Calculated properties

At the RPBE on r2SCAN geometries level, one impact of a neutral 50 eV Ar atom on adsorbate-free buckled-dimer Ge(100)-p(2×2) surface (0° incidence, aimed 0.1 Å from the midpoint of the widest opening between the uppermost atoms, line of flight 1.88 Å from a Ge atom lying 1.6 Å beneath the top and 0.26 Å from another Ge atom lying 3.0 Å beneath the top, T_slab = 0 K, at the force maximum on the projectile) (remark: not checked against measurements; one trajectory, not a mean) shows a potential energy with respect to the substrate at rest and the projectile at infinite separation of 33.67 eV.
At the DFT (r2SCAN) level, one impact of a neutral 25 eV Ar atom on bare monoclinic ZrO2(-111) (incident along the normal, aimed at a point 0.1 Å from the highest Zr atom, on a line that passes 1.71 Å from O at the top and 0.10 Å from Zr 0.9 Å below the top, slab at 0 K, at the moment of the greatest force on the projectile) (remark: not checked against measurements; one trajectory, not a mean) shows a potential energy with respect to the substrate at rest and the projectile at infinite separation of 18.16 eV.
According to DFT (r2SCAN), one impact of a neutral 25 eV Ne atom on a-SiO₂ surface at a free OH coverage of 1.4 per nm² (incident along the normal, aimed at a point 0.1 Å from the highest Si atom, on a line that passes 1.28 Å from O at the top and 1.96 Å from H 0.1 Å above the top, slab at 0 K, at the moment of the greatest force on the projectile) (remark: not checked against measurements; one trajectory, not a mean; a learned potential made the glass) has a potential energy with respect to the substrate at rest and the projectile at infinite separation of 13.09 eV.
At the PBEsol on r2SCAN geometries level, one impact of a neutral 35 eV Ar atom on reconstructed, unterminated β-Si₃N₄(0001) slab (normal incidence, impact line 1.78 Å from a N atom 0.8 Å below the top and 0.46 Å from a Si atom 1.9 Å below the top, slab at 0 K, at peak force on the projectile) (remark: not checked against measurements; one trajectory, not a mean) shows a potential energy with respect to the substrate at rest and the projectile at infinite separation of 18.25 eV.
According to RPBE on r2SCAN geometries, one impact of a neutral 35 eV Ar atom on reconstructed amorphous Al₂O₃ with F (incident along the surface normal, on a trajectory passing 1.32 Å from the F atom 0.7 Å above the top and 1.45 Å from the Al atom 0.5 Å below the top, substrate at 0 K, at the moment of maximum force on the projectile) (remark: not checked against measurements; one trajectory, not a mean; a learned potential made the glass) has a potential energy with respect to the substrate at rest and the projectile at infinite separation of 11.21 eV.
At the DFT (r2SCAN) level, one impact of a neutral 50 eV Ar atom on bare Si(111), with adatoms and rest atoms (2×2) (incident at 0° to the surface normal, trajectory 1.28 Å and 1.35 Å from two Si atoms at depths of 1.3 Å and 1.8 Å below the top respectively, 0 K slab, snapshot at peak projectile force) (remark: not checked against measurements; one trajectory, not a mean) shows a potential energy with respect to the substrate at rest and the projectile at infinite separation of 14.89 eV.
At the PBEsol on r2SCAN geometries level, one impact of a neutral 5 eV F atom on single free-standing layer of hexagonal BN (incident along the normal, on a line that passes 0.71 Å from B at the top and 0.73 Å from N at the top, slab at 0 K, at the moment of the greatest force on the projectile) (remark: not checked against measurements; one trajectory, not a mean) shows a potential energy with respect to the substrate at rest and the projectile at infinite separation of 1.73 eV.
According to RPBE on r2SCAN geometries, one impact of a neutral 15 eV Ar atom on molybdenum (110) with 0.5 monolayer of adsorbed oxygen in threefold hollow sites, forming a (2×1) superstructure (0° incidence, aimed 0.1 Å from the midpoint of the widest opening between the uppermost atoms, line of flight 1.57 Å from a Mo atom lying 0.1 Å beneath the top and 1.60 Å from another Mo atom lying 0.1 Å beneath the top, T_slab = 0 K, at the force maximum on the projectile) (remark: not checked against measurements; one trajectory, not a mean) has a potential energy with respect to the substrate at rest and the projectile at infinite separation of 11.15 eV.
At the RPBE on r2SCAN geometries level, one impact of a neutral 25 eV Ar atom on bare Cu(100) slab (at normal incidence, aiming point 0.1 Å from the highest Cu atom, line of incidence 0.10 Å from surface Cu and 1.69 Å from Cu at a depth of 1.8 Å, substrate at 0 K, when the force on the projectile peaks) (remark: not checked against measurements; one trajectory, not a mean) shows a potential energy with respect to the substrate at rest and the projectile at infinite separation of 16.94 eV.
At the PBEsol on r2SCAN geometries level, one impact of a neutral 15 eV Ar atom on pristine MgO(100) (incident along the normal, aimed at a point 0.1 Å from the highest Mg atom, on a line that passes 0.10 Å from Mg at the top and 0.09 Å from O 2.1 Å below the top, slab at 0 K, at the moment of the greatest force on the projectile) (remark: not checked against measurements; one trajectory, not a mean) shows a potential energy with respect to the substrate at rest and the projectile at infinite separation of 7.07 eV.
At the PBEsol on r2SCAN geometries level, one impact of a neutral 25 eV N atom on monolayer MoS₂ (θ = 0°, trajectory passing 1.44 Å from one outermost S and 1.89 Å from a second outermost S, substrate at 0 K, snapshot at the projectile's peak force) (remark: not checked against measurements; one trajectory, not a mean) shows a potential energy with respect to the substrate at rest and the projectile at infinite separation of 2.29 eV.
At the PBEsol on r2SCAN geometries level, one impact of a neutral 25 eV Ar atom on aminated monoclinic HfO2(001), with 3.8 bridging NH2 and 3.8 bridging OH per nm², after adding 3.8 HF per nm² (incident along the surface normal, on a trajectory passing 0.12 Å from the F atom 0.3 Å above the top and 1.94 Å from the Hf atom 0.8 Å below the top, substrate at 0 K, at the moment of maximum force on the projectile) (remark: not checked against measurements; one trajectory, not a mean) shows a potential energy with respect to the substrate at rest and the projectile at infinite separation of 8.70 eV.
At the PBEsol on r2SCAN geometries level, one impact of a neutral 25 eV Ar atom on monolayer WS₂ (along the surface normal, aimed 0.1 Å off the outermost atom (S), line of flight 0.10 Å from S at the top and 1.73 Å from W 1.6 Å down from the top, substrate at 0 K, at maximum projectile force) (remark: not checked against measurements; one trajectory, not a mean) shows a potential energy with respect to the substrate at rest and the projectile at infinite separation of 11.97 eV.
According to PBEsol on r2SCAN geometries, one impact of a neutral 15 eV Ar atom on dimerized Si₀.₅Ge₀.₅(100) (2×1) with one Cl adsorbed on every dimer atom (0° incidence, targeted 0.1 Å from the highest atom, which is Cl, passing 0.10 Å from Cl 2.0 Å over the top and 0.75 Å from Ge level with the top, 0 K slab, when the force on the projectile peaks) (remark: not checked against measurements; one trajectory, not a mean) has a potential energy with respect to the substrate at rest and the projectile at infinite separation of 7.86 eV.
According to RPBE on r2SCAN geometries, one impact of a neutral 5 eV Cl atom on bare a-InGaZnO₄ surface (along the surface normal, aiming point 0.1 Å from the uppermost In atom, trajectory missing O at the top by 1.69 Å and In 1.2 Å below the top by 0.10 Å, 0 K slab, at the instant of maximum force on the projectile) (remark: not checked against measurements; one trajectory, not a mean; a learned potential made the glass) has a potential energy with respect to the substrate at rest and the projectile at infinite separation of 3.89 eV.
At the RPBE on r2SCAN geometries level, one impact of a neutral 5 eV F atom on pristine TiN(100) (normal incidence, impact parameter 1.08 Å to a topmost N and 1.12 Å to Ti at 0.2 Å below the top, T = 0 K, at maximum force on the projectile) (remark: not checked against measurements; one trajectory, not a mean) shows a potential energy with respect to the substrate at rest and the projectile at infinite separation of 2.71 eV.